## Sn₂TiSe₆ (P3̄1m)
HSE06+D3(BJ) results
lowest ω_opt(Γ) (< 0 if imaginary): -37.68 cm-1

## ScLuB₂O₆ (R3̄)
hybrid DFT (HSE06) results
lowest ω_opt(Γ) (< 0 if imaginary): 136.1 cm-1

## ordered GaP₀.₈Sb₀.₂ (I4̄m2)
DFT-PBEsol results
lowest ω_opt(Γ) (< 0 if imaginary): 51.60 cm-1

## Nb₂ZrHfSi₂ (I4mm)
hybrid DFT (HSE06) results
lowest ω_opt(Γ) (< 0 if imaginary): 120.6 cm-1

## Cu₂BaAs₂ (P4/mmm)
vdW-DF2 results
lowest ω_opt(Γ) (< 0 if imaginary): 59.23 cm-1

## GaPtHfLi (F4̄3m)
hybrid DFT (HSE06) results
lowest ω_opt(Γ) (< 0 if imaginary): 156.3 cm-1

## Mn₂B (I4/mcm), +2% biaxial strain in the (100) plane, other dimensions held
MACE-MPA-0 (machine-learned potential) results
lowest ω_opt(Γ) (< 0 if imaginary): 60.68 cm-1

## PtPd₅ (P4/mmm)
PET-OMAD-S (machine-learned potential) results
lowest ω_opt(Γ) (< 0 if imaginary): 61.71 cm-1

## Ba₂H₂O₂ClBr (P3m1), on the lattice of Sr2H2O2ClBr
DFT (r2SCAN) results
lowest ω_opt(Γ) (< 0 if imaginary): 40.43 cm-1

## GaTaTiC (P3̄m1), +1.5% biaxial strain in the (0001) plane
DFT-PBEsol results
lowest ω_opt(Γ) (< 0 if imaginary): 77.76 cm-1

## ordered Sn₀.₅Ge₀.₅ (P3m1), at 4.5 GPa
DFT (r2SCAN) results
lowest ω_opt(Γ) (< 0 if imaginary): 32.33 cm-1

## MoSnS₄ (Cm), on the lattice of SnMoSe4
r2SCAN+rVV10 results
lowest ω_opt(Γ) (< 0 if imaginary): 65.21 cm-1

## Al₉NbTaTi (Fmm2)
DFT-PBEsol results
lowest ω_opt(Γ) (< 0 if imaginary): 112.5 cm-1
electron-phonon coupling strength λ: 0.138
electron MFP at 300 K: 15.54 nm

## Al₃InN₂P₂ (P3m1), on the lattice of GaAl3N2P2
DFT (r2SCAN) results
lowest ω_opt(Γ) (< 0 if imaginary): 68.13 cm-1

## ZnAuNiY (R3m), +0.75% biaxial strain in the (0001) plane
DFT-PBEsol results
lowest ω_opt(Γ) (< 0 if imaginary): 88.63 cm-1

## AlB4N5 (I-4m2)
DFT-PBEsol results
lowest ω_opt(Γ) (< 0 if imaginary): 244.0 cm-1
mean electronic dielectric constant ε∞: 4.790
directionally averaged lattice thermal conductivity κL at 300 K: 248.3 W/(m·K)
lattice contribution to the thermal conductivity normal to the c axis at 300 K: 305.6 W/(m·K)
κl,avg (300 K, no isotope scattering): 287.4 W/(m·K)
static refractive index n(0) averaged over directions: 2.188

## MoCu₂Br₆ (R3̄)
r2SCAN+rVV10 results
remark: doubtful: the run may have ended in a false, metastable or unconverged electronic or spin state
lowest ω_opt(Γ) (< 0 if imaginary): -166.4 cm-1

## AlTi (Fd3̄m)
DFT-PBEsol results
lowest ω_opt(Γ) (< 0 if imaginary): 199.2 cm-1

## ordered Cd₀.₇₅Hg₀.₂₅Te (R3m)
PET-OMat-S (machine-learned potential) results
lowest ω_opt(Γ) (< 0 if imaginary): 20.08 cm-1

## Mg₃BeSeTeS₂ (Cm)
DFT-PBEsol results
lowest ω_opt(Γ) (< 0 if imaginary): 58.12 cm-1
mean electronic dielectric constant ε∞: 5.106
static refractive index n(0) averaged over directions: 2.260

## InMn₂C₂ (Cmmm)
DFT-PBEsol results
remark: not the ground state
lowest ω_opt(Γ) (< 0 if imaginary): -28.25 cm-1

## Mn₆N (P3̄1m), +1.6% biaxial strain in the (0001) plane, other dimensions held
DFT-PBEsol results
lowest ω_opt(Γ) (< 0 if imaginary): 178.8 cm-1

## TiBiS2 (P-6m2), +5.4% shear strain between [11-20] and [0001]
PET-OMat-S (machine-learned potential) results
lowest ω_opt(Γ) (< 0 if imaginary): 40.20 cm-1

## NiNb₂ (I4/mcm)
DFT (r2SCAN) results
lowest ω_opt(Γ) (< 0 if imaginary): 88.84 cm-1